DFT results

ωB97M-V/SMD//B3LYP-D4 predicts that the aqueous cleavage of the Si-O bond of Si(CH(CH3)2)(OH)2-OSiH3 (a cluster model of a low-k film or a silane's monolayer) by acid hydrolysis with H3O⁺ (1 M etchant, 3 more waters treated explicitly, associative channel) (remark: this method missed its lab check; probably too high, as the hydronium must stay beside the bond) has an electronic energy of the reactant complex relative to the separated reactants of -40.3 kJ/mol, an electronic energy of the first transition state relative to the separated reactants (Si-O forms and 2 H transfers) of 20.9 kJ/mol, an electronic energy of the intermediate relative to the separated reactants (adduct) of 18.8 kJ/mol, an electronic energy of the second transition state relative to the separated reactants (Si-O breaks and H transfer) of 26.0 kJ/mol and an electronic energy of the product complex relative to the separated reactants of -21.4 kJ/mol.

DFT-PBEsol gives the (21-32) twin boundary in A3 Re (remark: not checked against measurements) a work of separation of 6.18 J/m².

DFT-HSE06 gives the O₂ interstitial in amorphous InGaZnO₄ with a low mass density of 4.75 g cm⁻³ (site: beside a void, form at q = 0: triplet O₂, metal bonds: none on either O) (remark: a learned potential made the glass; not checked against measurements, and a related check on crystals missed; one site in one model) an effective correlation energy U of 0.30 eV.

optB86b-vdW on r2SCAN geometries gives Pt(Ti) in cubic TiC (space group Fm-3m, No. 225) (remark: not checked against measurements) a solution energy (against bulk Pt and bulk Ti) of 4.61 eV.

DFT-r2SCAN gives orthorhombic In₄IrBa (space group Pmma, No. 51) (r2SCAN-relaxed structure, b < c < a) a mean Fermi velocity of 6.59 ×10⁵ m/s.

optB88-vdW//r2SCAN+rVV10 predicts that methoxo(methyl)bis(methylcyclopentadienyl)hafnium adsorbed on a full inhibitor layer of 3-hexyne (bound by hexyne → C6H9* + ½ H2; 2.7 per nm²) on bare (111) face of copper (lateral cell area: 1.48 nm²) (remark: not checked against measurements) has a molecular adsorption energy (negative if bound) of -0.91 eV.

RPBE//rev-vdW-DF2 gives the dissociation of adsorbed SiH into adsorbed H and Si on Ru(0001) with 11.8 preadsorbed F atoms per nm² (simulation cell of 1.02 nm² in the surface plane) (remark: an adsorbed state may be short-lived; only an estimate, as no saddle converged) an activation barrier from the adsorbed reactant of 0.89 eV.

DFT-HSE06 predicts that polar orthorhombic (Pca21) ZrO₂ with Y on 12.5% of the cation sites and F on 6.25% of the anion sites (no applied stress, random alloy modelled by one Zr₂₈Y₄O₆₀F₄ SQS, single-domain, axis convention: 1 the longest axis, 3 parallel to P on the fluorite-referenced branch) (remark: not checked against measurements) has a piezoelectric constant d33 of -1.3 pm/V, a piezoelectric constant d31 of -3.6 pm/V, a piezoelectric constant d32 of -2.0 pm/V, a piezoelectric constant d15 of -3.4 pm/V, a piezoelectric constant d24 of 7.0 pm/V and a piezoelectric constant d33,f of a clamped film (along c) of -3.01 pm/V.

r2SCAN+rVV10 gives the reaction Mo(CO)6 → Mo(CO)5* + CO at a full inhibitor layer of benzotriazole (bound by benzotriazole + OH* → C6H4N3* + H2O; 2.1 per nm²), less one molecule per cell, on amorphous SiO₂ with 4.1×10¹⁴ OH/cm² (lateral cell area: 1.45 nm²) (remark: not checked against measurements; one patch of a glass that a learned potential made; the reference layer relaxed to a lower form; the slab has a lower form) a transition-state energy (relative to the separated reactants) of 0.72 eV, an activation barrier (from the adsorbed state) of 1.30 eV, a shift of the transition-state energy by the inhibitor (inhibited less uninhibited surface, each at its best site) of 0.35 eV, a reaction energy (from the separated reactants to the adsorbed products) of 0.12 eV and a reaction energy (from the separated reactants to the separated products) of 0.39 eV.

scalar-relativistic Hartree-Fock gives an isolated Ti⁰–Xe⁰ atom pair (most stable electronic state found, E = 0 for the dissociated atoms) (remark: not checked against measurements) an interaction energy (0.6 Å apart) of 1097.1 eV, an interaction energy (0.7 Å apart) of 656.0 eV, an interaction energy (0.8 Å apart) of 422.7 eV, an interaction energy (0.9 Å apart) of 285.6 eV, an interaction energy (1 Å apart) of 195.5 eV and an interaction energy (1.1 Å apart) of 133.4 eV.

PBE0-D3(BJ)//ωB97X-D3(BJ) gives the gas-phase dissociative electron attachment e⁻ + (SiMeCl2)2 → CH3SiCl2SiCl2CH2 + H⁻ (parent molecule: 1,1,2,2-tetrachloro-1,2-dimethyldisilane) (remark: not checked against measurements) a thermochemical threshold energy at 0 K of 3.63 eV.

RPBE gives Alᵢ in orthorhombic TiAl₂ (space group Cmmm, No. 65) (cell chosen so that a < b) (remark: not checked against measurements) an effective formation energy (stoichiometric crystal at 300 °C) of 3.60 eV.

ωB97M-V//ωB97X-D3(BJ) gives gaseous HCO (name: formyl radical) a change in the cation's energy on relaxing from the neutral's geometry of -1.35 eV.

rev-vdW-DF2 gives OH adsorbed on Ir(111) with an F precoverage of 11.6 nm⁻² (simulation cell of 1.03 nm² in the surface plane) a shortest bond from adsorbate O to surface Ir of 2.10 Å and a O-H bond length within the adsorbate of 1.01 Å.

ωB97M-V//ωB97X-D3(BJ) gives the gas-phase dissociation Si2HCl5 → SiCl3 + SiHCl2 (parent molecule: pentachlorodisilane) (remark: not checked against measurements) a bond dissociation energy at 0 K of 3.32 eV.

B2GP-PLYP-D3(BJ)//ωB97X-D3(BJ) gives gaseous RuH2F2⁻ (doublet, anion of: difluorodihydridoruthenium) an electronic energy of the quartet relative to the doublet of 0.28 eV.